First-principles data

[PBEsol] MgNi₄P₂ (space group #166): elastic modulus C33 = 120.3 GPa, elastic modulus C44 = 29.21 GPa, polycrystalline Poisson's ratio ν (Hill average) = 0.339, polycrystalline longitudinal sound velocity = 5.570 km/s, aggregate shear-wave velocity V_S = 2.746 km/s, Θ_D (elastic) = 396.5 K
[PBEsol] HfSb₂ (hafnium diantimonide) (space group #140): elastic modulus C33 = 143.5 GPa, elastic modulus C44 = 53.44 GPa, polycrystalline Poisson's ratio ν (Hill average) = 0.267, polycrystalline longitudinal sound velocity = 4.139 km/s, aggregate shear-wave velocity V_S = 2.334 km/s, Θ_D (elastic) = 271.4 K
[PBEsol] V₄InC₂Sb (space group #187): elastic modulus C33 = 269.4 GPa, elastic modulus C44 = 87.14 GPa, polycrystalline Poisson's ratio ν (Hill average) = 0.274, polycrystalline longitudinal sound velocity = 5.822 km/s, aggregate shear-wave velocity V_S = 3.247 km/s, Θ_D (elastic) = 456.4 K
[PBEsol] NiCu₅Al₄ (space group #156): elastic modulus C33 = 201.5 GPa, elastic modulus C44 = 36.28 GPa, polycrystalline Poisson's ratio ν (Hill average) = 0.333